Simulation summary

We ran transition-state theory on optB88-vdW//r²SCAN+rVV10 on the reaction C-H* + RuO4 → C-(RuO4·H)* at a full inhibitor layer of methanesulfonic acid (bound by MeSO3H + OH* → CH3SO3* + H2O; 0.7 per nm²) on methylated amorphous SiO₂ as a model for SiOCH, with 2.8 Si–CH₃ nm⁻² and 1.4 OH nm⁻² (1.45 nm² cell, gas at 10 Pa) (remark: not checked against measurements; one patch of a glass that a learned potential made; the product can fall back, so it assumes a further step that takes 1 s; the slab may have a lower form; with estimated vibrations) and found that its log10 of the net rate per site in s⁻¹, ignoring competing reactions (150 °C) is -8.3, its log10 of the net rate per site in s⁻¹, ignoring competing reactions (250 °C) is -8.3 and its log10 of the net rate per site in s⁻¹, ignoring competing reactions (350 °C) is -9.0.

We ran rev-vdW-DF2 on the reaction Ru(dmbd)(CO)3(g) + 5/4 CH3CH2OH(g) → Ru(s) + 5/4 dmbd(g) + 5/4 CH3CHO(g) + 3/2 CO2(g) (dmbd: 2,3-dimethylbutadiene) (remark: this method missed its lab check, putting depositions too far uphill) and found that its electronic reaction energy is 0.13 eV, its reaction free energy with each gas at 1 bar (200 °C) is -1.10 eV, its reaction free energy with each gas at 1 bar (300 °C) is -1.33 eV and its reaction free energy with each gas at 1 bar (400 °C) is -1.56 eV.

We ran r²SCAN on an O atom (of a hydroxyl; neighbours Zn at 2.10 Å (which has 4 O), In at 2.17 Å (5 O), In at 2.27 Å (5 O); H at 1.012 Å; 1.01 Å from the defect) at an O vacancy holding two H (charge +2; as one H on metal and a hydroxyl; the missing O was bonded to 3 In and 1 Zn; nearest metals Zn at 1.9 Å, In at 2.1 Å, In at 2.2 Å, In at 2.4 Å and In at 3.6 Å) in amorphous In-Ga-Zn oxide (In:Ga:Zn = 4:1:1) (remark: such values missed their lab check; a learned potential made the glass) and found that its quadrupole coupling C_Q of ¹⁷O is -3.26 MHz and its field-gradient asymmetry η is 0.69.

When an O atom (of a hydroxyl; neighbours Ga at 1.87 Å (which has 4 O), Zn at 2.00 Å (4 O); H at 0.989 Å; 0.99 Å from the defect) at interstitial H (charge +1; as a hydroxyl; nearest metals Ga at 2.3 Å, Zn at 2.4 Å, Zn at 2.5 Å, Ga at 2.6 Å and Zn at 3.2 Å) in amorphous InGaZnO₄ generated with a cooling rate of 3 K/ps is calculated with r²SCAN (remark: such values missed their lab check; a learned potential made the glass), the quadrupole coupling C_Q of ¹⁷O is 6.24 MHz and the field-gradient asymmetry η is 0.53.

When the surface reaction MoO₂(C₂H₅)Cl_ads → MoO₂(C₂H₄)Cl_ads + H_ads on single-crystal Mo(110) is calculated with harmonic transition-state theory on RPBE//rev-vdW-DF2, the log10 of the forward rate constant in s⁻¹ (200 °C) is 5.2, the log10 of the forward rate constant in s⁻¹ (300 °C) is 6.5, the log10 of the forward rate constant in s⁻¹ (400 °C) is 7.5 and the log10 of the backward rate constant in s⁻¹ (300 °C, per site at unit coverages) is 2.6.

We ran rev-vdW-DF2 on CHOH(ads) → CH(ads) + OH(ads) on C49-TiSi₂(021) (Si termination, a < c < b) and found that its C-O distance in the transition state (breaking bond) is 1.77 Å, its magnitude of the transition state's imaginary frequency (rigid slab) is 381 cm-1, its net Bader charge on the adsorbate in the transition state is -1.39 e and its zero-point correction to the forward barrier is -0.05 eV.

We ran r²SCAN+rVV10 on r²SCAN geometries on the recoil ejection of SiF from the surface of rearranged configuration of F- and NH-bearing amorphous Si₃N₄ (kick along the outward normal to the group SiF as a whole, which has 3 Si-N bonds to the surface and whose Si lies 1.49 Å below the highest atom, 1.16 nm² cell at 0 K) (remark: not checked against measurements; a learned potential made the glass) and found that its frozen-atom removal energy (to take neutral SiF far away with every atom frozen) is 12.46 eV.

When a free-standing (011) film of 5 cation layers cut from polar orthorhombic (Pca21) Hf0.5Zr0.5O2 (polar axis c, Hf and Zr in alternate planes, bare) is calculated with r²SCAN+rVV10 (remark: not checked against measurements; it may have no barrier to the lower form; only metastable; the k-mesh can miss a band edge), the electron affinity (from the bulk band edge, polarization's positive face) is 1.03 eV and the electron affinity (from the bulk band edge, polarization's negative face) is 2.45 eV.